[SevenNet-l3i5 (machine-learned potential)] GaZn3Ni3Sb [Amm2]: shear modulus (Hill average) = 23.06 GPa, Young's modulus (Hill average) = 65.11 GPa, Poisson's ratio (Hill average) = 0.412, longitudinal speed of sound in a polycrystal = 4.303 km/s, transverse speed of sound in a polycrystal = 1.667 km/s, elastic Debye temperature = 232.9 K
[r²SCAN] Ga3PAs2 [Cc]: hole mass (harmonic mean over directions) = 0.159 m_e
[r²SCAN] niobium dioxide (NbO2) [Fm-3m]: formation energy = -2.59 eV/atom [measured: NbO2 (I41/a): formation enthalpy = -796.2 kJ/mol (298 K)]
[PBE] cadmium gallate spinel, +2% uniaxial strain along [110], other dimensions held: mean distance to the nearest neighbour = 2.063 Å, shortest distance from Ga to its first shell of neighbours = 2.042 Å, longest distance from Ga to its first shell of neighbours = 2.061 Å